Calculations on a Sb-on-Hg substitution (site 1 of 2) in trigonal Hg$_{2}$ZnTe$_{3}$ (P3m1) (1 of 8 replaced) with WC (remark: doubtful: it includes the strain energy of another functional's geometry) yield a substitution energy E$_{sub}$ of 1.5 eV. Calculations on trigonal YbZn$_{2}$As$_{2}$ (11$\bar{2}$0) (P$\bar{3}$m1) (film 6.2 angstroms in thickness) with r2SCAN+SOC yield a N(E) within ~0.2 eV of E$_{F}$ of 2.638 states/eV per atom. Calculations on the (0001) surface of Ta4Mo (R-3m) (4.7 Å film) with r2SCAN yield a mean nearest-neighbour distance of 2.563 Å, a film thickness measured between the outermost atomic centers of 3.382 Å and a shortest interatomic distance of 2.506 Å. Calculations on a neutral Te antisite on the Pt site in a sheet of PtTeCl$_{2}$ (simulation box of 32 atoms) with r2SCAN yield an ionization potential (IP) of 6.9 eV. With PBEsol, we obtain for a Mn-on-Fe substitution (site 2 of 2) in triclinic LiFeO$_{3}$ (P1) (1 of 6 replaced) (remark: not the ground state) a substitution energy E$_{sub}$ of -1.2 eV. Calculations on a neutral Yb vacancy in YbRu2P2 (I4/mmm) (25-atom cell) with HSE06 (remark: doubtful) yield a N(E) within ~0.4 eV of E$_{F}$ of 0.304 states/eV per atom. With r2SCAN, we obtain for the (100) surface of UPd2Ge2 (I4/mmm) (8.2 Å film) (remark: not the ground state; doubtful: it includes the strain energy of another functional's geometry) a surface energy per unit area of 1.4 J m-2. Calculations on orthorhombic lithium metasilicate (110) (Cmc2$_{1}$) (film 4.7 angstroms in thickness) with PBEsol+D3(BJ) (remark: doubtful: it includes the strain energy of another functional's geometry) yield a surface energy per unit area of 1.3 J m-2.